First-principles data

## Sc2InAlN4 in #99
DFT-PBEsol results
remark: without LO-TO splitting
top zone-centre optical mode: 722 cm⁻¹

## Ti3Pt in #223, +3% shear deformation between [001] and [110]
PET-OMat-S (machine-learned potential) results
remark: without LO-TO splitting
top zone-centre optical mode: 328 cm⁻¹

## BaSrSe2O6 in #148, under uniaxial strain of +1% in the [1-100] direction
DFT-r2SCAN results
remark: without LO-TO splitting
top zone-centre optical mode: 793 cm⁻¹

## WRu2Ir in P4/mmm
SevenNet-0 (machine-learned potential) results
remark: without LO-TO splitting
top zone-centre optical mode: 134 cm⁻¹